compound	system	method	largest long-lived d-shell local moment in the paramagnetic state [Bohr magnetons]	largest instantaneous d-shell magnetic moment [Bohr magnetons]
kesterite-type Cu₂ZnSnS₄	Ti substitutional on Zn (Ti_Zn), site fraction 1/5	PBEsol+DMFT	1.596	2.026